First-principles data

formula, space group, theory, remark, result
RbYbSiS4, "P2_12_12_1, #19", r2SCAN+rVV10, -, magnetization M 0.0 Bohr magnetons per atom
La3Zn8Ga3, "C2/m, #12", r2SCAN, -, intraband plasma frequency 3.32 eV; root-mean-square Fermi velocity 4.85 ×10⁵ m/s; electrical resistivity times electron MFP 23.6 ×10⁻¹⁶ Ω m²; smallest intraband plasma frequency 2.59 eV; maximum Drude plasma frequency 3.75 eV; ρ × λ (best axis) 17.6 ×10⁻¹⁶ Ω m²
Sr4GeAs4, P42/nmc, HSE06, -, calculated E_gap 0.7 eV
SrMnAl9, P63/mmc, r2SCAN, -, density of electronic states at εF 0.38 per eV per atom
Y4RuCd, F-43m, r2SCAN, -, Vzz at the Ru nucleus 7.27 ×10²¹ V/m²; EFG asymmetry (Ru) 0.00; modulus of the ruthenium nuclear quadrupole coupling e²Qq/h 80.8 MHz; highest nuclear quadrupole resonance frequency of ruthenium 24.3 MHz; Vzz at the Cd nucleus -0.48 ×10²¹ V/m²; EFG asymmetry (Cd) 0.00
Cs2HgAlBr5, I4mm, r2SCAN+rVV10, -, Al–Br nearest-neighbor distance 2.35 Å; Hg–Al nearest-neighbor distance 3.57 Å; Cs–Br nearest-neighbor distance 3.70 Å
Pr3ReO7, "Cmcm, #63", r2SCAN shifted to the HSE06 gap, -, refractive index na at 589 nm 1.85; nb(589 nm) 2.04; refractive index for 589 nm light polarised parallel to the c-axis 2.47
La6GeAs2Se3, "C2/m, #12", r2SCAN+rVV10, -, average Bader volume per La atom 23.4 Å³; average Bader volume per Ge atom 35.8 Å³; average Bader volume per As atom 35.0 Å³; average Bader volume per Se atom 34.3 Å³
EuC2, "I4/mmm, #139", r2SCAN, -, Vzz at the Eu nucleus -12.7 ×10²¹ V/m²; EFG asymmetry (Eu) 0.00; modulus of the europium nuclear quadrupole coupling e²Qq/h 276 MHz; highest nuclear quadrupole resonance frequency of europium 82.9 MHz; Vzz at the C nucleus -6.80 ×10²¹ V/m²; EFG asymmetry (C) 0.00
TiWO4, "P2/m, #10", r2SCAN+U, -, band gap pressure coefficient -6.3 meV/GPa; calculated volumetric deformation potential of the energy gap 1.52 eV; calculated volume deformation potential of the minimum direct band gap 1.37 eV; log-log slope of magnetic moment versus volume 0.58; incompressibility K 242 GPa
La2WO6, "Pbca, #61", r2SCAN, -, W–O nearest-neighbor distance 1.79 Å; La–O nearest-neighbor distance 2.34 Å
CsScGeSe3, "P2_1/m, #11", r2SCAN+rVV10, -, Ge–Se nearest-neighbor distance 2.43 Å; Sc–Se nearest-neighbor distance 2.66 Å; Cs–Se nearest-neighbor distance 3.56 Å
Y2Rh2Al, "C2/c, #15", r2SCAN, -, interband contribution to ε2 at 0.5 eV 78; interband contribution to ε2 at 0.75 eV 49; interband contribution to ε2 at 1 eV 40; interband contribution to ε2 at 1.25 eV 30; interband contribution to ε2 at 1.5 eV 21; interband contribution to ε2 at 2 eV 17
LaRh2SnGe, "P4/nmm, #129", r2SCAN, -, real part of the dielectric function at 633 nm -1.7; imaginary dielectric function ε2(633 nm) 17
Nd2(SO4)3, "C2/c, #15", HSE06, 4f levels left out, calculated direct gap Eg^dir 7.34 eV
Cs3KRe2O8, C2/m, r2SCAN, -, magnetization M 0.0 Bohr magnetons per atom
FePt4Au, "P4/mmm, #123", r2SCAN, -, Fe spin moment magnitude (with SOC) 3.34 μB; total spin magnetic moment with spin-orbit coupling 3.98 μB per formula unit
La5Ru2Ag, "I4/mcm, #140", r2SCAN, -, position of the reflectivity dip 410 nm; reflectance at the local minimum of the reflection spectrum 53 %
Rb4Cu3PuCl12, "Fmmm, #69", r2SCAN+U+rVV10, -, average Bader volume per Rb atom 27.4 Å³; average Bader volume per Cu atom 11.5 Å³; average Bader volume per Pu atom 17.7 Å³; average Bader volume per Cl atom 28.7 Å³
SrNiPt, P63/mmc, r2SCAN, -, Sr 4d PDOS at EF (states/eV/Sr atom) 0.073; Ni 3d PDOS at EF (states/eV/Ni atom) 0.49; Pt 5d PDOS at EF (states/eV/Pt atom) 0.24
LaYAl4, F-43m, r2SCAN, -, La 5d PDOS at EF (states/eV/La atom) 1.26; La 4f PDOS at EF (states/eV/La atom) 0.097; Y 4d PDOS at EF (states/eV/Y atom) 1.09; Al 3p PDOS at EF (states/eV/Al atom) 0.51
La8RhZn2, "C2/m, #12", r2SCAN, -, number of 3d electrons per zinc atom in filled states 9.9; Zn 3d-band center vs. EF (occupied states) -7.07 eV
Hf2ZnAl3, "R-3m, #166", r2SCAN, -, number of 5d electrons per hafnium atom in filled states 3.3; Hf 5d-band center vs. EF (occupied states) -1.81 eV; number of 3d electrons per zinc atom in filled states 9.9; Zn 3d-band center vs. EF (occupied states) -7.76 eV; number of 3p electrons per aluminum atom in filled states 2.5; Al 3p-band center vs. EF (occupied states) -3.69 eV
Fr2GeAs2, "Ibam, #72", r2SCAN+rVV10, -, average net Bader charge per Fr atom 0.74 e; average net Bader charge per Ge atom 0.41 e; average net Bader charge per As atom -0.94 e